formula; space group; case; functional; remark; result
Cd2Pt3Si; R-3m; -; rSCAN; doubtful: it includes the strain energy of another functional's geometry; formation enthalpy -0.5 eV per atom
orthorhombic Zn2LiNaK2Se4; No. 21; -; LC-ωPBE; -; theoretical E_gap 7.2 eV
tetragonal In2Sn3AgAu2; No. 115; -; r2SCAN; -; lowest optical phonon frequency at Γ (imaginary shown as negative) -27.92 cm⁻¹
tetragonal FeMnGdSi2; No. 119; -; SevenNet-l3i5 (machine-learned potential); -; V/N 16 Å³/atom
hexagonal KS; No. 187; -; PET-OMAD-S (machine-learned potential); -; V/N 30 Å³/atom
hexagonal Ca2Li2PAs; No. 187; -; r2SCAN; -; directionally averaged hole effective mass (harmonic mean) 0.277 m_0
Zr2ZnN; C2/m; -; r2SCAN; -; "unit cell dimension a 5.675 Å; unit-cell parameter b 3.277 Å; length of lattice vector c 7.166 Å; crystallographic density D_x 6.763 g/cm³; mean distance to the closest neighbouring atom 2.428 Å; average distance from Zr to its 3 nearest neighbors 2.270 Å"
ZnGa2SiAs2P2; Fmm2; -; r2SCAN; -; V/N 21 Å³/atom
CsCl-type RuV; -; -; SCAN; -; formation enthalpy -0.3 eV per atom
rhombohedral NiCdC2O6; No. 148; -; PBEsol; -; lowest optical phonon frequency at Γ (imaginary shown as negative) 138.6 cm⁻¹
rhombohedral AuAg3Se2; No. 155; +1% uniaxial strain along [11-20]; PBEsol; without LO-TO splitting; maximum zone-center phonon frequency (no LO-TO splitting) 200 cm⁻¹
monoclinic Rb2HOCl; No. 11; -; B1WC; -; theoretical E_g^dir 5.123 eV